Computed values

Formula	Symmetry	Case	Method	Remark	Surface energy [J/m2]
D024 Pt3Ti(0001)	-	film thickness 15.7 Å	PET-OMat-S (machine-learned potential)	-	1.70
La2WMoC3 (lanthanum tungsten molybdenum carbide)	Cm	(0 1 0)-oriented surface, film thickness 5.1 Å	rev-vdW-DF2	doubtful: it includes the strain energy of another functional's geometry	1.83
CSiV3(0 0 1)	Pnma	film thickness 11.1 Å	HSE06	doubtful: it includes the strain energy of another functional's geometry	2.87
V4MoIr5 intermetallic	P4/mmm	(1 1 0)-oriented surface, film thickness 7.7 Å	PBEsol	-	3.44
ThNiPb	F-43m	(110) surface, 11.6 Å film	SevenNet-l3i5 (machine-learned potential)	-	1.02
Y5PtAu4	P4/mmm	(101) surface, 10.4 Å film	r2SCAN	-	1.32
FSeY(1 0 0)	P4/nmm	film thickness 11.5 Å	SevenNet-0 (machine-learned potential)	-	0.63
BaAl2Te4 (barium aluminum telluride)	P4/nbm	(1 0 1)-oriented surface, film thickness 10.5 Å	HISS	doubtful: it includes the strain energy of another functional's geometry	0.47
Hf4AlC2Se	P-6m2	(11-20) surface, 5.0 Å film	r2SCAN	-	2.27
Pd3Ag2Sn intermetallic	P2/m	(0 0 1)-oriented surface, film thickness 6.9 Å	HSE06	doubtful: it includes the strain energy of another functional's geometry	0.93
CaMg5As4	P-3m1	(11-20) surface, 4.3 Å film	HSE06	-	0.73
Li2O	Fm-3m	(311) surface, 13.8 Å film	PBEsol	-	1.55
Ga4O8Si(0 0 1)	C2/m	film thickness 15.1 Å	HSEsol	doubtful: it includes the strain energy of another functional's geometry	1.64
GdCuOSe	P4/nmm	(100) surface, 3.9 Å film	HSE06	doubtful: it includes the strain energy of another functional's geometry	0.68
Br6GeTlY(11-20)	P312	film thickness 14.4 Å	r2SCAN	-	0.17
SrMgZn2F8 (strontium magnesium zinc fluoride)	Cmmm	(1 0 0)-oriented surface, film thickness 10.1 Å	HISS	doubtful: it includes the strain energy of another functional's geometry	0.60